DFT results

| Compound | Symmetry | Case | Method | Remark | Result |
|---|---|---|---|---|---|
| monoclinic ZrO2 | P21/c | interstitial He, in the lowest form on its migration path | DFT (r2SCAN) | not checked against measurements | lowest eigenvalue of the elastic dipole tensor in charge state 0 (positive for lattice expansion) 1.9 eV; intermediate eigenvalue of the elastic dipole tensor in charge state 0 (positive for lattice expansion) 3.3 eV; P1 in the 0 charge state (elastic dipole principal values ordered P1 ≥ P2 ≥ P3, positive for dilatation of the crystal) 4.6 eV |
| a free-standing (101) film of 8 cation layers cut from polar orthorhombic (Pca21) HfO2 | - | polar axis c, with 4 H2O taken up on each face and 1 × (H⁺ taken off on the positive face and H⁺ added on the negative face) per 36 Å² cell | r2SCAN+rVV10 | not checked against measurements | mean QTAIM charge of the cations in cation plane 7 from the surface at the positive end of the polarization 2.66 e; mean QTAIM charge of the cations in cation plane 8 from the surface at the positive end of the polarization 2.67 e |
| W(110) (clean surface) | - | reaction Mo(CO)6 → Mo(CO)5* + CO*, 1.13 nm² supercell | RPBE//r2SCAN+rVV10 | not checked against measurements | adsorbed-product state energy with respect to the isolated reactants (with annealing of the surface) -2.95 eV |
| porous organosilicate glass (SiCOH) with two methyl groups to three Si (modelled as Si27C18O45H54) | - | one Kr atom, at one cell's bottleneck, centred 2.56 Å from the nearest atom of the undisturbed glass, closest contact Kr to H 2.92 Å | transition-state theory on r2SCAN+rVV10 | not checked against measurements; the glass is a bond-switching model; uncertain by an order of magnitude or more; a real film may be far more permeable | log10 of that cell's dilute-gas permeability in mol/(m s Pa) at 25 °C -12.2; log10 of that cell's dilute-gas permeability in mol/(m s Pa) at 200 °C -12.7; log10 of that cell's dilute-gas permeability in mol/(m s Pa) at 400 °C -13.0 |
| the gas-phase dissociative ionization e⁻ + CoO(OH) → Co(OH) + O⁺ + 2 e⁻ | - | - | r2SCAN-D4//ωB97X-D3(BJ) | not checked against measurements | minimum energy thermochemically required for the reaction at 0 K 18.64 eV |
| reaction Mo(C6H6)* → Mo(cyclo[CCHCHCHCHCH])* + H* on Mo/N-terminated β-Mo2N(001) | - | - | RPBE//rev-vdW-DF2 | this method puts whole depositions too far uphill | ΔE_rxn (species adsorbed separately) 0.32 eV |
| CH₃CH₂CH₂CH₃ on N/Ti-terminated TiN(100) | - | - | optB88-vdW//rev-vdW-DF2 | the same calculation in rev-vdW-DF2 missed its lab check on binding energies | ΔG_ads (harmonic approximation, 200 °C, 10 Pa) 0.58 eV; ΔG_ads (harmonic approximation, 300 °C, 10 Pa) 0.80 eV; ΔG_ads (harmonic approximation, 400 °C, 10 Pa) 1.03 eV |
| the gas-phase dissociative electron attachment e⁻ + AlH2(tBu) → AlH(tBu) + H⁻ | - | - | r2SCAN-D4//ωB97X-D3(BJ) | not checked against measurements | minimum energy thermochemically required for the reaction at 0 K 2.70 eV |